{"compound": "In5As3S3", "space_group": "Pmm2", "method": "r²SCAN+D4", "volume [Å³ per atom]": 28.2}
{"compound": "LiZnNO4", "space_group": "I-4", "method": "DFT-PBEsol", "volume [Å³ per atom]": 10.4}